LaLi3As2, (10-10)-oriented film, film thickness ~11 Å / LDA / E_vac − E_VBM: 3.97 eV
PtSnS2Se2 (Cm), two-dimensional (2D) nanosheet, 2-layer-thick film / optB86b-vdW (remark: doubtful) / E_vac − E_VBM: 5.24 eV
HfBa2Se4 (1 0 0) (I4/mmm), 7.7 Å slab / HSE06 / E_vac − E_VBM: 4.67 eV
TeSe2 (R-3m), two-dimensional (2D) nanosheet, 5-layer-thick film / HISS / E_vac − E_VBM: 5.94 eV
Rb2TeO2F4, (110) film, about 10 Å thick ({10-10} on the underlying hexagonal axes) / TASK / E_vac − E_VBM: 5.98 eV
AcNaPo2 (11-20) (R-3m), 12.0 Å slab / optPBE-vdW / E_vac − E_VBM: 4.33 eV
Zr2HfS6 (P-31m), two-dimensional (2D) nanosheet, thickness 1 layer / rev-vdW-DF2 / E_vac − E_VBM: 6.55 eV
BeCdSSe (P3m1), (11-20) surface, 17.1 Å film / PBEsol+D3(BJ) / E_vac − E_VBM: 5.07 eV